DFT results

[r²SCAN+rVV10] vacuum-separated HfO2 (101) slab containing 8 cation planes and constructed from the non-centrosymmetric orthorhombic structure (space group Pca2_1), polar axis c, 1×2 cell, with 1 × (O²⁻ added on the positive face and O²⁻ taken off on the negative face) per 73 Å² cell (remark: not checked against measurements; the bare film is only metastable): energy of the modified slab minus that of the bare slab, per pair of charges added to the faces = -1.831 eV, ionisation potential shift relative to the clean slab (measured from the bulk valence band maximum, averaged over the two faces) = 0.09 eV
[r²SCAN on r²SCAN+rVV10 geometries] vacuum-separated ZrO2 (001) slab containing 12 cation planes and constructed from the non-centrosymmetric orthorhombic structure (space group Pca2_1), polar axis c, with 1 × (OH⁻ added on the positive face and H⁺ added on the negative face) per 27 Å² cell (remark: not checked against measurements; rough, as the bare film leaves this phase): energy of reaction of the pristine film with H2O, per charge pair formed on its faces (negative if exothermic) = -1.047 eV
[one-shot HSE06 on r²SCAN+rVV10 orbitals and geometries] a free-standing (110) film of 6 cation layers cut from tetragonal (P42/nmc) Hf0.5Zr0.5O2, indexed on a 3.6 × 3.6 × 5.2 Å cell, Hf and Zr in alternate planes, with 1 × (O replaced by 2 Cl) on each face per 26 Å² cell (remark: not checked against measurements; the film left that phase as it relaxed, and what it became depends on the search; the bare film is only metastable): oxygen-to-chlorine substitution energy of the bare film per O replaced by 2 Cl (reactant HCl, byproduct H2O, negative if favorable) = -1.955 eV